Computed values

Ta₂NiZn₃ (P6₃/mmc); r2SCAN; N_5d(EF) of Ta in states/(eV·Ta atom): 1.16; N_3d(EF) of Ni in states/(eV·Ni atom): 0.77; N_3d(EF) of Zn in states/(eV·Zn atom): 0.023
La2NiPtC (P4/mmm); r2SCAN; N_5d(EF) of La in states/(eV·La atom): 0.50; N_4f(EF) of La in states/(eV·La atom): 0.057; N_3d(EF) of Ni in states/(eV·Ni atom): 0.50; N_5d(EF) of Pt in states/(eV·Pt atom): 0.13; N_2p(EF) of C in states/(eV·C atom): 0.23
Ca₂Pt₄SnSb₃ (P4̄m2); r2SCAN; N_3d(EF) of Ca in states/(eV·Ca atom): 0.34; N_5d(EF) of Pt in states/(eV·Pt atom): 0.36; N_5s(EF) of Sn in states/(eV·Sn atom): 0.16; N_5p(EF) of Sn in states/(eV·Sn atom): 0.35; N_5s(EF) of Sb in states/(eV·Sb atom): 0.070; N_5p(EF) of Sb in states/(eV·Sb atom): 0.47
SrAu₂Al (Pnma); r2SCAN; N_4d(EF) of Sr in states/(eV·Sr atom): 0.30; N_5d(EF) of Au in states/(eV·Au atom): 0.049; N_3p(EF) of Al in states/(eV·Al atom): 0.41